Computed values

A neutral Te vacancy (next to 3 Ge) in Ge2Bi2STe4 (R3m) (36-atom cell) was studied in HSE, where its calculated largest eigenvalue gap in the neighborhood of the Fermi level equals 0.630 eV and its calculated energy of the lowest unoccupied state relative to the highest occupied state equals 0.059 eV.
Within r²SCAN, magnesium at the niobium position (MgNb) in hexagonal LiNbO2 (lithium niobite) (P6_3/mmc) (1 out of 8) is found to have an a of 2.911 Å, a cell length c of 10.35 Å, an avg. dopant–NN distance (6 neighbors) of 2.113 Å and a volumetric strain based on volume per atom of -0.098 %.
Within PET-OMat-S (machine-learned potential), trigonal Ru2NiCu5 (P3m1) is found to have a cell volume per atom of 12 Å³ per atom.
Within DFT-LDA, gold at the cobalt position (AuCo) in C15 TiCo2 (Fd-3m) (1 out of 16) (remark: doubtful) is found to have a total magnetization of the cell of 0.002 μB.